With RPBE//rev-vdW-DF2, we obtain for breakdown of Hf(HBr)(NH)Br3 already adsorbed on Hf/N-terminated HfN(100) into Hf(NH)Br3* and HBr* (remark: freeing the products takes more than this barrier; only an estimate, as no saddle converged; a reactant or product has no intact minimum) a forward activation barrier from the adsorbed reactant of 0.09 eV. Calculations on the reaction Hf* + 4 F* + 2 Htfac(g) → Hf vacancy + HfF2(tfac)2(g) + 2 HF(g) (tfac = trifluoroacetylacetonate) at a top Hf atom (originally bonded to 6 F; already out on the surface, 6.3 Å from its lattice site) on fluorinated monoclinic HfO2(-111), with 18.3 F per nm² (in a rebuilt form of the surface, 1.31 nm² cell) with ωB97M-V//r2SCAN+rVV10 (remark: r2SCAN+rVV10 missed its lab check on which materials etch; the surface has many rebuilt forms, and lower ones may exist; the surface is metastable, as it has a lower form) yield an overall ΔE per removed atom of 1.87 eV. Calculations on an O atom (neighbours Zn at 1.88 Å (which has 4 O), Zn at 1.88 Å (4 O), In at 2.03 Å (5 O); 2.48 Å from the defect) at interstitial H (charge -1; as H on metal; nearest metals In at 1.8 Å, In at 2.0 Å, Zn at 2.4 Å, Zn at 2.7 Å and In at 3.2 Å) in amorphous In-Ga-Zn oxide (In:Ga:Zn = 2:1:2) with HSE06 ΔSCF on r2SCAN geometries (remark: not checked against measurements; a learned potential made the glass; usually not the lowest form at this charge; without the cell's charged background, about 0.2 eV higher per unit of positive charge) yield an O 1s binding energy relative to the average for oxygen in the defect-free film of -0.81 eV. With HSE06, we obtain for a boron dopant on a silicon site complexed with a magnesium dopant on a silicon site in beta-silicon nitride (charge 0, spin 1/2, about C1 symmetry, nucleus: Si with 4 N at 1.70 to 1.85 Å, 1.85 Å from the atom with the most spin) (remark: the isotropic part lacks core polarization) a ²⁹Si principal hyperfine coupling constant (smallest in magnitude) of 21.4 MHz, an intermediate-magnitude principal value of the ²⁹Si hyperfine tensor of 22.6 MHz and a largest-magnitude principal value of the ²⁹Si hyperfine tensor of 24.1 MHz. Calculations on an O atom (neighbours Ga at 1.84 Å (which has 4 O), Zn at 1.90 Å (4 O), Ga at 1.97 Å (5 O)) in amorphous In-Ga-Zn oxide (In:Ga:Zn = 2:1:3) (defect-free, quenched sample 5, 1 eV broadening, energy scale calibrated to ZnO's measured peak) with r2SCAN with half a core hole (remark: not checked against measurements; a learned potential made the glass) yield an O K-edge XANES peak height (absolute cross section, peak 1 of 3) of 1.05 Mb, a σ_peak (O K-edge, 2nd of 3 peaks) of 0.87 Mb and an O K-edge XAS peak height (absolute cross section, 3rd of 3 peaks) of 0.55 Mb. Calculations on the reaction Rh(C2H4)2(acac)* → Rh(C2H4)2* + acac* on Rh(111) precovered with 5.1 C2H5 per nm² (1.57 nm² cell, acac: acetylacetonate) with harmonic transition-state theory on optB88-vdW//rev-vdW-DF2 (remark: the same calculation in rev-vdW-DF2 missed its lab check on clean surfaces' barriers; DFT didn't follow the whole path; may be too fast, as any rise to the separated fragments isn't counted) yield a log10 of the forward rate coefficient in s⁻¹ at 200 °C of -16.3, a log10 of the forward rate coefficient in s⁻¹ at 300 °C of -11.2, a log10 of the forward rate coefficient in s⁻¹ at 400 °C of -7.5 and a log10 of the reactive sticking coefficient at 300 °C, neglecting site blocking by the layer of -21.0. Calculations on the band of the O-H stretch of OH bonded to Ga (2 modes per cell) at the reacting site before the step O-H* + O-AlCl2* → (O)2AlCl* + HCl (earlier: AlCl3 monomer binds at O-H and loses Cl as HCl) on OH-terminated amorphous InGaZnO4 (6.9 OH nm⁻²) (A_cell = 1.2 nm²) with PBEsol (remark: such values missed their lab check in r2SCAN+rVV10; one small patch, and a learned potential made the glass; other bonds also changed, which the equation doesn't show) yield a harmonic freq. (intensity-weighted avg.) of 3702 cm⁻¹. With optB88-vdW//rev-vdW-DF2, we obtain for the reaction Si2Cl6* → SiCl2SiCl3* + Cl* on Si-terminated C54-TiSi2(111) precovered with 13.2 F per nm² (1.36 nm² cell) (remark: the same calculation in rev-vdW-DF2 missed its lab check on clean surfaces' barriers; the surface itself rearranges; the layer rearranges into a lower form than its reference; the layer has a lower arrangement that the search missed; counts from the reactant's rearranged layer; the top may be too high, as its layer is in a higher form than the reactant's; the search may have missed a lower arrangement of the layer; may include a further rebuilding of the surface; the layer is metastable; the barrier may be too low, as DFT didn't follow the whole path) a forward activation barrier from the adsorbed reactant of 1.24 eV. With r2SCAN, we obtain for a calcium dopant on a gallium site complexed with a vacant gallium site in beta-gallia (4-fold O-coordinated Ga site (mean distance 1.84 Å) and 4-fold O-coordinated Ga site (mean distance 1.84 Å), total magnetic moment 4 μB for q = +2 and 3 μB for q = +1, metastable configuration for q = +1) (remark: it has rearranged away from the named sites; one charge is never the lowest (negative U); the same atoms are lower as another defect; the spin is unsure; one charge would lose its carrier to a band; the host also self-traps holes; such energies were too low in their lab check) an E_opt (vertical), hole photoionization to the valence band from charge +2 of 0.77 eV. With r2SCAN, we obtain for an O atom (bonded to 2 In and 1 Ga; 3.92 Å from the defect) at interstitial H (charge -1; as a hydroxyl; nearest metals Zn at 2.3 Å, In at 2.4 Å, In at 2.5 Å, In at 3.0 Å and In at 3.2 Å) in amorphous In-Ga-Zn-O (In:Ga:Zn = 3:1:1) (remark: not checked against measurements; a learned potential made the glass; it may ionize in a larger cell; metals trap two of the electrons, and in HSE06 such forms are almost never as stable as charge +1; without the cell's charged background, about 0.2 eV higher per unit of positive charge; with the core hole its sign may differ) a ΔEB(O 1s, initial state) with respect to the pristine-film O average of -0.02 eV and an initial-state ΔBE(O 1s) vs. the same atom without the defect of -0.10 eV. With HISS, we obtain for a Ge dangling bond (backed by two Ge and one O) near the interface of GeO2 on Ge(001) (0.9 Å into the Ge from interface 1, total charge 0, reaction: among the atoms of Ge-H + HCl, a step that breaks Ge-H and O-H and forms Ge-Cl and H-H) (remark: one path at one site in one model; a more direct path may be much lower; not checked against measurements) a forward energy barrier of 1.27 eV. Calculations on Zr(CH3O)(MeCp)2(CH3) adsorbed on Si-terminated ZrSi2(021) (axes c < a < b) with detailed balance with unit sticking on r2SCAN+rVV10//rev-vdW-DF2 (remark: the same calculation in rev-vdW-DF2 missed its lab check on binding energies) yield a log10(kd/s⁻¹) for desorption at 200 °C of 3.0, a log10(kd/s⁻¹) for desorption at 300 °C of 5.8 and a log10(kd/s⁻¹) for desorption at 400 °C of 7.8.